DFT results

Compound  Case  Theory  Remark  Result
reconstructed, unterminated β-Si₃N₄(0001) slab  one impact of a neutral 25 eV Cl atom, normal impact, 0.1 Å off the highest Si site, straight-line path 0.10 Å from an Si 0.6 Å beneath the top and 1.66 Å from an N at the top, slab temperature 0 K  r2SCAN molecular dynamics  one trajectory, not a mean  kinetic energy of the remaining atoms at the end of the simulation (304 fs) 5.78 eV; increase in potential energy at the end of the 304 fs run 5.25 eV; final energy loss to the surrounding solid through damping after 304 fs 13.91 eV
Si(100)-2×1 fully covered by F-Si-Si-F dimers  one impact of a neutral 50 eV Ar atom, incident at 55° from the normal, on a line that passes 1.84 Å from F 1.5 Å above the top and 1.23 Å from F 1.5 Å above the top, slab at 0 K  r2SCAN molecular dynamics  one trajectory, not a mean  kinetic energy of the remaining atoms at the end of the simulation (535 fs) 9.57 eV; increase in potential energy at the end of the 535 fs run 18.26 eV; final energy loss to the surrounding solid through damping after 535 fs 17.77 eV